Calculated properties

amorphous SiO<sub>2</sub> with 4.1 F/nm², ligand transfer F* + HCl → Cl* + HF, which hands Cl to a top Si atom (originally bonded to 3 O and 1 F), surface area of 1.45 nm² per cell by r2SCAN+rVV10 (remark: one patch of a glass that a learned potential made) => interatomic Cl-Si distance in the activated complex (bond made by the reaction) 2.36 Å, interatomic H-F distance in the activated complex (bond made by the reaction) 1.19 Å, H-Cl separation at the saddle point (bond broken in the reaction) 1.51 Å, F-Si separation at the saddle point (bond broken in the reaction) 1.82 Å, lower bound on the imaginary frequency of the first-order saddle point 528 1/cm
otherwise clean Si(001)-2×1, strained by −3.0% in its plane, reaction SiH2Cl* → SiH2* + Cl* (decomposition of an adsorbed fragment; the group's Cl moves to a surface Si atom that is three or more bonds from its site, and its Si atom bonds to a surface Si atom that is two bonds from its site) at the two atoms of one dimer (Si-SiH2Cl and Si-Cl), 2.22 nm² cell by r2SCAN+rVV10 => R(Cl-Si) in the transition-state geometry, new bond 2.32 Å, TS distance between the two Si atoms that become bonded 3.03 Å, TS bond length of the Si–Cl bond that is cleaved 2.40 Å, minimum possible magnitude of the imaginary frequency at the saddle point 139 1/cm